Computed values

Formula & Symmetry & Case & Functional & Remark & Result \\
\hline
SnSTe & F-43m & (001) slab, 16.9 Å film & GGA-PBEsol & - & work function 5.1 eV \\
Ge3Si & P3m1 & neutral Ge vacancy (site 9 of 9), 36-atom cell, Si-rich & GGA-PBE & doubtful & formation energy 2.3 eV \\